First-principles data

1. Rb2AcYS4 [P2/m]: rMGGAC (remark: doubtful) mean electron mass 0.61 m_e
2. Mg4ZnCdO6 [C2/m]: SevenNet-l3i5 (machine-learned potential) transverse speed of sound in a polycrystal 3.950 km/s, elastic Debye temperature 599.5 K
3. perovskite Ti3AlC, ε = +2.25% along [110], all other strain components zero: HSEsol density of states within about 0.2 eV of the Fermi level 0.437 states/eV per atom, energy relative to the unstrained cell 7.038 meV/atom, uniaxial stress, positive in tension 6.911 GPa
4. Na2Li2BaP2 [R-3m]: LDA hole mass (harmonic mean over directions) 0.471 m_e
5. MgLaNi2P2 [P-3m1]: r²SCAN energy of formation -0.96 eV/atom
6. LaPbO2Br [I4mm], +1% biaxial strain in the (001) plane: r²SCAN lattice constant a 4.143 Å, lattice constant c 13.11 Å, density 6.761 g/cm³, mean distance to the nearest neighbour 2.575 Å, shortest distance from Pb to its first shell of neighbours 2.387 Å, longest distance from Pb to its first shell of neighbours 2.387 Å
7. Hf2Ti2SSe7 [P3m1], -1% (0001) biaxial strain: r2SCAN+D3(BJ) calculated band gap 0.00 eV
8. TiTa3Si2 [Fmm2], +0.5% biaxial strain in the (001) plane: HSE06 density of states within about 0.2 eV of the Fermi level 0.445 states/eV per atom, energy relative to the unstrained cell 1.096 meV/atom, mean in-plane stress, positive in tension 2.201 GPa
9. LaNiCu2 [R3m]: r2SCAN+rVV10 calculated band gap 0.00 eV
10. GaAl4AsSb4 [R3m], +1.5% (0001) biaxial strain: HSE06 calculated band gap 0.38 eV
11. Ti2Sn [P63/mmc], -3% (0001) biaxial strain: PBEsol density of states within about 0.2 eV of the Fermi level 0.585 states/eV per atom, energy relative to the unstrained cell 34.62 meV/atom, mean in-plane stress, positive in tension -11.16 GPa
12. BaTiP2O8 [P-3m1]: r²SCAN lowest optical phonon at the zone centre (negative if imaginary) -92.76 cm⁻¹, mean electronic relative permittivity 3.397, long-wavelength refractive index (mean over directions) 1.843, birefringence (extraordinary less ordinary index) -0.065
13. Ir6Ge2Si [P-6]: HSE06 calculated band gap 0.00 eV
14. Li2MgGeTe4 [I-4]: PBEsol hole mass (harmonic mean over directions) 0.375 m_e, shear modulus (Hill average) 8.86 GPa, Young's modulus (Hill average) 23.91 GPa, elastic constant C11 34.15 GPa, elastic constant C12 20.44 GPa
15. LaSc4 [I4/mmm], ε = +2.4% along [001], all other strain components zero: SevenNet-l3i5 (machine-learned potential) energy relative to the unstrained cell 3.465 meV/atom, uniaxial stress, positive in tension 1.708 GPa
16. Y3PdHg2 [P-3m1]: OFR2 volume 23.4 Å³/atom
17. Ba2AuSb [R-3m]: PET-MAD-S 1.6+D3(BJ) (machine-learned potential) energy of formation -1.13 eV/atom
18. Sn3Si11 [R3m]: r²SCAN volume 23.0 Å³/atom
19. ZrSc3Mo6Cr2 [R3m]: r²SCAN lowest optical phonon at the zone centre (negative if imaginary) 89.47 cm⁻¹
20. CaAg2GaS4 [I-42m]: vdW-DF3-opt2 volume 20.6 Å³/atom
21. Cd7S2Te5 [R3m]: PBEsol (remark: without LO-TO splitting) top optical phonon 276 cm-1
22. ordered Ba0.75Ca0.25Te [Cmmm], -2% (001) biaxial strain: PBEsol (remark: doubtful) static permittivity 13.6
23. NbNi2Si3 [Cm]: MACE-MPA-0 (machine-learned potential) highest zone-centre vibration of the computed cell 338.6 cm⁻¹
24. Si3Ge2Sn [I-4m2], -1.2% [001] uniaxial strain: HSE06 calculated smallest direct gap 0.739 eV